Simulation summary

Q: What does r2SCAN on HSE06 geometries give for the Si_{Hf}-W_{Hf} associate in ordered Hf0.5Zr0.5O2 (Pc, monoclinic) (polar orthorhombic phase, Hf and Zr in alternate (001) planes, charge +1, spin 1/2, about C1 symmetry, nucleus: O with 1 W at 1.87 Å and 2 Zr at 2.09 to 2.16 Å, 1.87 Å from the atom with the most spin) (remark: in a test radical the isotropic part was over 25% off the all-electron value)?
A: The isotropic part of the ¹⁷O hyperfine tensor is 1.32 MHz and the axial component of the ¹⁷O hyperfine tensor, (A∥ − A_iso)/2 is -3.63 MHz.

Task: estimate the r2SCAN on HSE06 geometries result for the Ca_{Hf}-Cu_{i} associate in m-hafnium dioxide (charge +2, spin 1/2, about C1 symmetry, nucleus: O with 2 Hf at 2.07 to 2.10 Å, 1 O at 2.30 Å and 1 Ca at 2.37 Å, with the most spin) (remark: in a test radical the isotropic part was over 25% off the all-electron value).
Answer: isotropic part of the ¹⁷O hyperfine tensor -80.8 MHz and axial component of the ¹⁷O hyperfine tensor, (A∥ − A_iso)/2 -78.6 MHz

Q: What does DD-PBE0 on HSE06 geometries give for Ca on Al's site next to Zr on Al's site in alpha-Al2O3 (R-3c) (charge +2, spin 1, about C1 symmetry, nucleus: O with 4 Al at 1.87 to 2.19 Å and 1 O at 2.14 Å, with the most spin, mean of 2 alike)?
A: The isotropic part of the ¹⁷O hyperfine tensor is -32.1 MHz, the axial component of the ¹⁷O hyperfine tensor, (A∥ − A_iso)/2 is -42.1 MHz, the oxygen-17 quadrupole coupling constant (QCC) is -8.87 MHz and the Voronoi spin population of the atom is 0.510 electrons.

Task: estimate the PBEsol on HSE06 geometries result for an Au_{Zr} center in monoclinic zirconium oxide (P21/c, monoclinic) (charge +2, spin 1/2, about C1 symmetry, nucleus: O with 3 Zr at 2.17 to 2.24 Å, with the most spin).
Answer: isotropic part of the ¹⁷O hyperfine tensor -22.9 MHz, axial component of the ¹⁷O hyperfine tensor, (A∥ − A_iso)/2 -83.2 MHz, oxygen-17 quadrupole coupling constant (QCC) -7.96 MHz and Voronoi spin population of the atom 0.553 electrons